Computed values

[LC-ωPBE-D3(BJ)/SMD//B3LYP-D4] hydrolysis of the Si–N linkage of the SiF2-NH moiety in a ring-shaped silicon nitride model cluster, SiF2NH(SiH2NH), in water with H3O⁺ acting as the acid, microsolvated by 3 additional H2O, c(etchant) = 1 mol/L, direct path without an adduct (remark: this method missed its lab check; no saddle was found, so a constrained structure stands in for it): Gibbs energy of the transition state relative to the separated reactants (Si-O forms, Si-N breaks and H transfer, 25 °C) = 43.5 kJ/mol
[ωB97M-V/SMD//B3LYP-D4] oxidation of the Ge–Si bond in SiGe (modeled by the cluster GeH2(SiH3)-SiH3) by H2O2 combined with HCl in aqueous solution, +3 explicit H2O, [preassociated etchant] = 1 M, one-step oxidation (remark: this method missed its lab check): Gibbs energy of the transition state relative to the separated reactants (Ge-O forms, Si-O forms, Ge-Si breaks, O-O breaks and 2 H transfers, 25 °C) = 131.9 kJ/mol
[ωB97M-V/C-PCM//B3LYP-D4] the aqueous cleavage of the Zr-O bond of Zr(OH)3-OZr(OH)3 (a cluster model of ZrO2) by acid hydrolysis with H3O⁺, 1 further explicit water, etchant at 1 mol/L, hydrolysis (remark: this method missed its lab check; includes the metal's uptake of water; the metal may hold too few waters; with so few waters the separated reactants lie too high, so the etchant seems too reactive; forms with a further bridge, which can be much lower, were left out): Gibbs energy of the transition state relative to the separated reactants (Zr-O breaks, 25 °C) = -25.7 kJ/mol, Gibbs energy of the product complex relative to the separated reactants (25 °C) = -24.7 kJ/mol
[PBE0-D3(BJ)/SMD//B3LYP-D4] wet-etch reaction in which liquid water breaks the Si-Si bond of silicon modeled as a SiH(SiH3)2-SiH3 cluster, direct path (no adduct), 1 extra explicit water, pure water (remark: this method missed its lab check; a structure keeps a stray imaginary mode): Gibbs energy of the transition state relative to the separated reactants (Si-O forms, Si-Si breaks and H transfer, 25 °C) = 160.5 kJ/mol
[PBE0-D3(BJ)/SMD//B3LYP-D4] water-induced Si–Cl bond scission in the Si(SiH3)3–Cl cluster model of post-halogen-etch Si in aqueous media, direct path (no adduct), 1 extra explicit water, pure water (remark: this method missed its lab check; no saddle was found, so a constrained structure stands in for it): Gibbs energy of the transition state relative to the separated reactants (Si-O forms, Si-Cl breaks and H transfer, 25 °C) = 88.4 kJ/mol
[PBE0-D3(BJ)/SMD//B3LYP-D4] the aqueous cleavage of the Al-O bond of AlF2(H2O)-OAl(OH)2(H2O) (a cluster model of Al2O3) by acid hydrolysis with H3O⁺, 3 further explicit waters, etchant at 1 mol/L, hydrolysis (remark: this method missed its lab check; includes the metal's uptake of water; the metal may hold too few waters; forms with a further bridge, which can be much lower, were left out): Gibbs energy of the transition state relative to the separated reactants (Al-O breaks, 25 °C) = 2.0 kJ/mol, Gibbs energy of the product complex relative to the separated reactants (25 °C) = -17.9 kJ/mol
[r2SCAN-D4/SMD//B3LYP-D4] hydrolysis of the Al–N bond in the AlN cluster model Al(OH)2(H2O)-NHAl(OH)2(H2O) by H2O in aqueous solution, hydrolysis in pure water, 3 additional explicit water molecules (remark: this method missed its lab check; includes the metal's uptake of water; the metal may hold too few waters; forms with a further bridge, which can be much lower, were left out): Gibbs energy of the transition state relative to the separated reactants (Al-N breaks, 25 °C) = 32.9 kJ/mol, Gibbs energy of the product complex relative to the separated reactants (25 °C) = -65.2 kJ/mol